Computed values

monoclinic Tl2SnPbSe3 (Cm) was studied in DFT (r2SCAN), where its crystallographic density D_x equals 7.457 g/cm^3, its mean nearest-neighbour (NN) spacing equals 2.856 angstrom, its lattice parameter along the a axis equals 14.41 angstrom, its unit-cell edge length b equals 4.312 angstrom, its unit-cell edge length c equals 6.984 angstrom and its β (conventional cell) equals 94.32 degrees.
Within r2SCAN+rVV10, cubic Ra2LaFeO6 (Fm-3m) (remark: not the ground state) is found to have a volume of 15.1 Å³ per atom.